Simulation summary

Compound	Space group	System	experiment	Method	Remark	Result
cubic BaHg	No. 221	(110) surface plane, 8.7 Å thick film	-	DFT (PBEsol)	-	density of states N(E) averaged over approximately E_F ± 0.2 eV 0.882 states/eV per atom
TaB	-	film with its surfaces parallel to the (001) planes, ~8 Å thick	-	RPBE	-	density of states N(E) averaged over approximately E_F ± 0.2 eV 0.243 states/eV per atom
Ti	-	film with its surfaces parallel to the (0001) planes, roughly 12 Å in thickness, outermost Ti sites occupied by Ta	-	AM05	-	density of states N(E) averaged over approximately E_F ± 0.2 eV 1.062 states/eV per atom
Zr2CSn MAX phase	P63/mmc	(11-20) surface, 6.8 Å film	-	DFT (PBE)	-	density of states N(E) averaged over approximately E_F ± 0.2 eV 0.704 states/eV per atom
PtNiAl3	-	(11-20) film, about 8 Å thick, with Ge for the outermost Al	-	DFT (PBE)	-	density of states N(E) averaged over approximately E_F ± 0.2 eV 0.399 states/eV per atom
monoclinic BaZrFe₄P₄	No. 12	(010) surface plane, 7.7 Å thick film	-	DFT (PBE)	doubtful	density of states N(E) averaged over approximately E_F ± 0.2 eV 0.853 states/eV per atom
orthorhombic PdNiSi₂	No. 26	-	-	DFT (PBEsol)	-	density of states N(E) averaged over approximately E_F ± 0.2 eV 0.243 states/eV per atom
Fe2PCl	P4mm	sheet, 2 layers	-	DFT (PBE)	-	density of states N(E) averaged over approximately E_F ± 0.2 eV 0.652 states/eV per atom; near-E_F spin polarization -16.87 %; highest spin magnetic moment among all atomic sites 2.132 μB
HfVNiSi2	I-4m2	-	-	DFT (PBE)	-	density of states N(E) averaged over approximately E_F ± 0.2 eV 0.922 states/eV per atom
Pb3C2Ge	P3m1	(11-20) surface, 3.9 Å film	-	r2SCAN meta-GGA	-	density of states N(E) averaged over approximately E_F ± 0.2 eV 0.245 states/eV per atom
orthorhombic Co₂PAs	No. 31	(010) surface plane, 15.6 Å thick film	-	DFT (PBE)	-	density of states N(E) averaged over approximately E_F ± 0.2 eV 0.640 states/eV per atom
cubic Mn₃Ge	No. 221	(111) surface plane, 6.2 Å thick film	-	WC	-	density of states N(E) averaged over approximately E_F ± 0.2 eV 1.316 states/eV per atom; near-E_F spin polarization -11.31 %; highest spin magnetic moment among all atomic sites 2.183 μB
rhombohedral TlSbPBr	No. 160	-	-	DFT (PBEsol)	-	density of states N(E) averaged over approximately E_F ± 0.2 eV 0.131 states/eV per atom; G_Hill 16.23 GPa; aggregate Young's modulus Y (VRH) 42.33 GPa; stiffness matrix element C11 63.40 GPa; stiffness matrix element C12 20.02 GPa; stiffness matrix element C13 28.37 GPa
tetragonal ZrTiCoSi₂	No. 119	-	-	DFT (PBEsol)	-	density of states N(E) averaged over approximately E_F ± 0.2 eV 0.960 states/eV per atom; near-E_F spin polarization 31.86 %; highest spin magnetic moment among all atomic sites 0.588 μB
rhombohedral CoAl	No. 166	(11-20) surface plane, 9.4 Å thick film	-	vdW-DF-cx	-	density of states N(E) averaged over approximately E_F ± 0.2 eV 0.979 states/eV per atom; near-E_F spin polarization -39.07 %; highest spin magnetic moment among all atomic sites 1.017 μB
TaC	-	(11-20) film, about 8 Å thick, with Nb for the outermost Ta	-	DFT (PBE)	doubtful	density of states N(E) averaged over approximately E_F ± 0.2 eV 0.382 states/eV per atom
trigonal Ga₂Al₂N₃P	No. 156	-	-	DFT (PBE)	-	density of states N(E) averaged over approximately E_F ± 0.2 eV 0.057 states/eV per atom; G_Hill 78.69 GPa; aggregate Young's modulus Y (VRH) 198.7 GPa; stiffness matrix element C11 252.4 GPa; stiffness matrix element C12 86.30 GPa; stiffness matrix element C13 74.92 GPa
hexagonal TiMoN₂	No. 187	(11-20) surface plane, 7.1 Å thick film	-	DFT (PBE)	-	density of states N(E) averaged over approximately E_F ± 0.2 eV 0.761 states/eV per atom
orthorhombic NaAu₂CdGe₂	No. 44	-	-	DFT (PBE)	-	density of states N(E) averaged over approximately E_F ± 0.2 eV 0.268 states/eV per atom; G_Hill 15.59 GPa; aggregate Young's modulus Y (VRH) 42.23 GPa
ZnIn2	I4/mcm	(101) surface, 6.5 Å film	-	DFT-LDA	-	density of states N(E) averaged over approximately E_F ± 0.2 eV 0.539 states/eV per atom
rock-salt CdO	-	(110) surface plane, 8.3 Å thick film	-	DFT (PBEsol)	-	density of states N(E) averaged over approximately E_F ± 0.2 eV 0.216 states/eV per atom
MnP-type PdSi	No. 62	(001) surface plane, 12.2 Å thick film	-	DFT-LDA	-	density of states N(E) averaged over approximately E_F ± 0.2 eV 0.406 states/eV per atom
trigonal CrMoCN	No. 156	-	-	DFT (PBE)	doubtful	density of states N(E) averaged over approximately E_F ± 0.2 eV 0.511 states/eV per atom; Fermi velocity averaged over the Fermi surface 3.935 10⁵ m/s
AuAl	-	film with its surfaces parallel to the (100) planes, roughly 13 Å in thickness, outermost Al sites occupied by Sn	-	DFT (PBE)	doubtful	density of states N(E) averaged over approximately E_F ± 0.2 eV 0.372 states/eV per atom
cubic NbC	-	(001) surface plane, 4.4 Å thick film	-	r2SCAN meta-GGA	-	density of states N(E) averaged over approximately E_F ± 0.2 eV 0.341 states/eV per atom
orthorhombic ZrSi₂	No. 63	-	-	r2SCAN meta-GGA	-	density of states N(E) averaged over approximately E_F ± 0.2 eV 0.194 states/eV per atom
ZrN	-	film with its surfaces parallel to the (10-10) planes, roughly 8 Å in thickness, outermost Zr sites occupied by Mo	-	DFT (PBEsol)	-	density of states N(E) averaged over approximately E_F ± 0.2 eV 0.555 states/eV per atom; near-E_F spin polarization 5.17 %; highest spin magnetic moment among all atomic sites 0.298 μB
TiN	-	(110) surface plane, 9.0 Å thick film	-	DFT (PBEsol)	-	density of states N(E) averaged over approximately E_F ± 0.2 eV 0.379 states/eV per atom
AuGa	Pnma	(001) surface, 12.6 Å film	-	r2SCAN meta-GGA	doubtful	density of states N(E) averaged over approximately E_F ± 0.2 eV 0.308 states/eV per atom
B2 VFe	-	-	ordered moment 1.14 μB (CsCl type, ordered, for Fe, approximate, derived from sublattice moments of 80% ordered sample)	DFT (PBEsol)	-	density of states N(E) averaged over approximately E_F ± 0.2 eV 1.323 states/eV per atom; Fermi velocity averaged over the Fermi surface 2.797 10⁵ m/s; near-E_F spin polarization 60.94 %; highest spin magnetic moment among all atomic sites 0.981 μB
K2NiF4-type Sr₂CrO₄	-	(001) surface plane, 18.8 Å thick film	-	r2SCAN meta-GGA	-	density of states N(E) averaged over approximately E_F ± 0.2 eV 0.415 states/eV per atom; near-E_F spin polarization 100 %; highest spin magnetic moment among all atomic sites 1.662 μB
tetragonal Hf₂TaC₃	No. 139	(001) surface plane, 6.8 Å thick film	-	DFT (PBEsol)	-	density of states N(E) averaged over approximately E_F ± 0.2 eV 0.257 states/eV per atom